VPt3S4Se4, Fe substituting for Pt (next to 3 S and 3 Se) in a sheet, 1 in 9; PET-OMat-S (machine-learned potential); substitution energy 0.27 eV
Pd2ZnIn (P4/mmm); GAM; density of states within about 0.4 eV of the Fermi level 0.375 states/eV per atom
orthorhombic YPt$_{2}$Si (Pnma, orthorhombic), germanium replacing silicon (Ge$_{Si}$), sublattice concentration 1/8; r²SCAN+SOC (remark: doubtful: it includes the strain energy of another functional's geometry); substitution energy 0.58 eV
orthorhombic Pd$_{2}$Pt$_{6}$Si (Immm, orthorhombic); r2SCAN; density 17.50 g/cm³; mean distance to the nearest neighbour 2.700 Å; lattice constant a 3.901 Å; lattice constant b 8.239 Å; lattice constant c 8.334 Å; mean distance from Pd to its 12 nearest neighbours 2.777 Å
trigonal Y$_{2}$Cu$_{6}$Al (P$\bar{3}$m1, trigonal); PBEsol; density of states within about 0.2 eV of the Fermi level 0.496 states/eV per atom; shear modulus (Hill average) 33.12 GPa; Young's modulus (Hill average) 90.16 GPa; elastic constant C11 153.2 GPa; elastic constant C12 72.51 GPa; elastic constant C13 92.84 GPa
tetragonal Mg$_{14}$GaSn (P4/mmm, tetragonal), neutral interstitial oxygen atom (O$_{i}$), supercell size: 32 atoms, reference: pure elements; HSE06 (remark: doubtful: it includes the strain energy of another functional's geometry); formation energy -3.86 eV
orthorhombic Ti$_{11}$PbAu$_{4}$ (Immm, orthorhombic), closely spaced dopants; HSE06; density of states within about 0.4 eV of the Fermi level 0.642 states/eV per atom
tetragonal Cu$_{2}$NiZnTe$_{4}$ (I$\bar{4}$2m, tetragonal), selenium replacing tellurium (Se$_{Te}$), sublattice concentration 1/16; HSE06; substitution energy -0.30 eV
cubic TaPtCuZn (F$\bar{4}$3m, cubic), manganese replacing platinum (Mn$_{Pt}$), sublattice concentration 1/8; PET-OMat-S (machine-learned potential); substitution energy 1.68 eV
Sr2O5I (C2), (100) surface, 13.6 Å film; vdW-DF-cx (remark: doubtful: the cells may differ in a second way, such as a distortion that only some of them made, so their differences needn't come from the stated change); density of states within about 0.2 eV of the Fermi level 0.418 states/eV per atom
rhombohedral Mg$_{4}$RhPd$_{2}$Au (R$\bar{3}$m, rhombohedral), (11$\bar{2}$0) facet, t$_{film}$ = 8.9 Å; PBEsol; calculated band gap 0.00 eV
monoclinic Li$_{6}$Ac$_{2}$AsP$_{3}$ (Cm, monoclinic); r2SCAN; formation energy -1.13 eV per atom
In5N2P2Sb (I-4m2); PBEsol; elastic constant C44 27.40 GPa; Poisson's ratio (Hill average) 0.347; longitudinal speed of sound in a polycrystal 4.351 km/s; transverse speed of sound in a polycrystal 2.108 km/s; elastic Debye temperature 249.9 K
B-type scandia (C2/m, monoclinic), platinum replacing scandium (Pt$_{Sc}$) (site 3 of 3), sublattice concentration 1/12; vdW-DF-cx; net spin moment of the cell 1 μB; largest spin moment on one atom 0.537 μB
trigonal Pb$_{2}$SnSeTe$_{2}$ (P3m1, trigonal); WC; calculated widest gap near the Fermi level 0.386 eV; calculated gap between filled and empty levels 0.386 eV
monoclinic In$_{8}$N$_{3}$P$_{2}$As$_{3}$ (Pm, monoclinic), neutral missing phosphorus atom (V$_{P}$) (site 2 of 2), 32 atoms per supercell; r²SCAN+D3(BJ)-ATM (remark: doubtful: the moment doesn't fit the electron count, so bands are partly filled on this k-mesh); calculated gap between filled and empty levels 0.000 eV